Crystal, Space group, Functional, Theoretical bandgap [eV]
tetragonal Sn₄PbSe₅, "I4/m, #87", r2SCAN, 0.00